amorphous InGaZnO4, O atom (bonded to 2 In and 1 Ga; to 2 In, 1 Ga and 1 Zn without the defect; 2.73 Å from the defect) at an O vacancy (charge +2; the missing O was bonded to 2 In, 1 Ga and 1 Zn; nearest metals In at 2.3 Å, Zn at 2.4 Å, In at 2.5 Å, Ga at 2.8 Å and Zn at 3.3 Å)
functional: HSE06 on r2SCAN geometries
remark: such values missed their lab check; a learned potential made the glass
quadrupole coupling C_Q of ¹⁷O: 3.29 MHz

hydroxylated α-quartz SiO2(0001) (9.7 geminal silanols/nm²) after adsorption of 0.7 HF/nm², 1.44 nm² cell
functional: r2SCAN+rVV10
number of broken back bonds in the cell: 0.0